formula  system  method  remark  result
α-cristobalite SiO2(101) with 4.9 single silanols per nm²  etch step (*O)3SiF + HCOOH(g) → (*O)2SiF(OCHO) + *OH (HCOOH breaking the Si-O back bond), 1.63 nm² cell  HSE06-D3(BJ)//r2SCAN+rVV10 with a ωB97M-V cluster correction  r2SCAN+rVV10 missed its lab check on barriers  activation barrier (from the adsorbed state) 1.40 eV; transition-state energy (relative to the separated reactants) 0.72 eV; reverse barrier 0.10 eV
dimer-reconstructed Si(100)-(2×1) surface with each dimer atom capped by one Cl  etch step Cl2(g) → Cl (held as an anion, near the surface but with no covalent bond to it) + Cl (on the site's own Si and its neighbour Si), with the surface's Si-Si (the named bond) parted (the first reaction of Cl2 near the Si-Si dimer bond of (*Ge)(*Si)(*SiCl)SiCl; Ge in place of one of the site's Si neighbours), surface unit cell of 1.18 nm²  HSE06-D3(BJ)//r2SCAN+rVV10 with a ωB97M-V cluster correction  r2SCAN+rVV10 missed its lab check on barriers; another bond may react more easily  activation barrier (from the adsorbed state) 0.99 eV; transition-state energy (relative to the separated reactants) 0.81 eV; reverse barrier 0.72 eV; overall barrier (largest rise from any state to a later one) 0.99 eV